Calculated properties

ZrCuGe (space group P4/nmm) was studied in r²SCAN, where its elastic stiffness C11 equals 239 GPa, its elastic stiffness C12 equals 92.5 GPa, its elastic stiffness C13 equals 98.8 GPa, its elastic stiffness C33 equals 240 GPa, its elastic stiffness C44 equals 81.0 GPa and its elastic stiffness C66 equals 121 GPa.
Mg5Pd4Al (space group P4/mmm) was studied in r²SCAN, where its ratio of absorption cross-section to particle volume for a small sphere suspended in water at wavelengths of 400 to 700 nm equals 20 μm²/μm³ and its ratio of absorption cross-section to particle volume for a small sphere suspended in water at wavelengths of 700 to 1350 nm equals 3.0 μm²/μm³.
LuCdSn (space group I4/mmm) was studied in r²SCAN, where its absorptive part of the interband relative permittivity at 0.5 eV equals 28, its absorptive part of the interband relative permittivity at 0.75 eV equals 28, its absorptive part of the interband relative permittivity at 1 eV equals 29, its absorptive part of the interband relative permittivity at 1.25 eV equals 29, its absorptive part of the interband relative permittivity at 1.5 eV equals 20 and its absorptive part of the interband relative permittivity at 2 eV equals 21.
KNa2InCl4 (space group P2/m) was studied in r²SCAN+rVV10, where its first-neighbor distance r(Na–Cl) equals 2.81 Å, its first-neighbor distance r(K–Cl) equals 3.10 Å and its first-neighbor distance r(In–Cl) equals 3.11 Å.
MnCo2InN (space group P4/mmm) was studied in r²SCAN, where its J_s equals 1.04 T and its Fermi-level spin polarization equals -59 %.
Within r²SCAN, Ti2Rh3Ir3 (space group Pmmm) is found to have a ratio of absorption cross-section to particle volume for a small sphere suspended in water at wavelengths of 400 to 700 nm of 5.9 μm²/μm³ and a ratio of absorption cross-section to particle volume for a small sphere suspended in water at wavelengths of 700 to 1350 nm of 3.5 μm²/μm³.
The Mössbauer hyperfine parameters of 119Sn in stannic pyrophosphate (SnP2O7) (space group P-1) was studied in r²SCAN, where its δ_IS (Sn, rel. to CaSnO3 or SnO2) equals -0.33 mm/s, its quadrupolar splitting for Sn equals 0.15 mm/s, its principal EFG component V_zz at the Sn site equals -1.76 ×10²¹ V/m² and its EFG asymmetry parameter η at the Sn site equals 0.34.
K2NiVS4 (space group Fddd) was studied in r²SCAN, where its magnetization M equals 0.12 μ_B/atom.
Within r²SCAN, Na3PdH5 (space group P4/mbm) is found to have a formation energy of -0.29 eV/atom.
NaRu2O4 (space group Pnma) was studied in r²SCAN, where its magnetization M equals 0.00 μ_B/atom.
Within r²SCAN, ordered HfGa0.5Al0.5 (space group Amm2) is found to have a DOS(E_F) of 0.51 per eV per atom.
Within r²SCAN+U, AgCoO3 (space group P-1) is found to have an average Ag Bader charge of 1.14 e, an average Co Bader charge of 1.56 e and an average O Bader charge of -0.90 e.